Calculated properties

PBEsol run on BaSr2V2O8 (R3m) finished: enthalpy of formation = -2.92 eV atom⁻¹
r2SCAN run on Sc2PdAg (Fm-3m) finished: enthalpy of formation = -0.60 eV atom⁻¹
r2SCAN run on TiMoSi4 (C2/m) finished: enthalpy of formation = -0.41 eV atom⁻¹
MS-B86bl run on CdSiAsN (I212121) (remark: doubtful: it includes the strain energy of another functional's geometry) finished: enthalpy of formation = -0.11 eV atom⁻¹
LDA run on MgY2SnN4 (I-42m) finished: enthalpy of formation = -1.30 eV atom⁻¹
rSCAN run on Cu3TaS3Te (R3m) (remark: doubtful: it includes the strain energy of another functional's geometry) finished: enthalpy of formation = -0.65 eV atom⁻¹
LDA run on InGa6P7 (Imm2) (remark: doubtful: it includes the strain energy of another functional's geometry) finished: enthalpy of formation = -0.39 eV atom⁻¹
OFR2 run on 211 MAX phase Ti2AlC finished: enthalpy of formation = -0.81 eV atom⁻¹
HSE06 run on Ta2NbW3 (Cmmm) finished: enthalpy of formation = -0.05 eV atom⁻¹
AM05 run on Mg3HgSe2Te2 (P3m1) finished: enthalpy of formation = -0.79 eV atom⁻¹
PET-MAD-S 1.6 (machine-learned potential) run on HfTa4NbC6 (P3m1) finished: enthalpy of formation = -0.80 eV atom⁻¹
PET-OMat-S (machine-learned potential) run on Hf2RuCu (Fm-3m) finished: enthalpy of formation = -0.41 eV atom⁻¹
WC run on Cd2Mg3ZnS2Se4 (P1) finished: enthalpy of formation = -0.97 eV atom⁻¹
SCAN run on K2TlCl3 (Immm) (remark: doubtful: it includes the strain energy of another functional's geometry) finished: enthalpy of formation = -1.86 eV atom⁻¹
vdW-DF run on Hf2CN4 (P-3m1) finished: enthalpy of formation = -1.35 eV atom⁻¹
HSE06 run on Lu3ScB8 (P6/mmm) finished: enthalpy of formation = -0.76 eV atom⁻¹
HSE06 run on Ni3Sb (I4/mmm) finished: enthalpy of formation = -0.17 eV atom⁻¹ [experimental value: Ni3Sb (δ, Pmmn): formation enthalpy -75.3 kJ/mol]
MS1 run on KScTe2 (R-3m) finished: enthalpy of formation = -1.36 eV atom⁻¹
PET-OMat-S (machine-learned potential) run on ScAl5N6 (P-4m2) finished: enthalpy of formation = -1.44 eV atom⁻¹
SevenNet-l3i5 (machine-learned potential) run on ZrAuZn4 (P6/mmm) finished: enthalpy of formation = -0.33 eV atom⁻¹
HSE06 run on BaAl2Si2 (P-3m1) (remark: doubtful: it includes the strain energy of another functional's geometry) finished: enthalpy of formation = -0.32 eV atom⁻¹
r2SCAN+D3(BJ)-ATM run on KSbO2 (C2/c) (remark: doubtful: it includes the strain energy of another functional's geometry) finished: enthalpy of formation = -1.69 eV atom⁻¹
r2SCAN+D3(BJ)-ATM run on Y2AgP2O (C2/m) finished: enthalpy of formation = -1.86 eV atom⁻¹
SG4 run on SrThCl6 (R-3) finished: enthalpy of formation = -2.20 eV atom⁻¹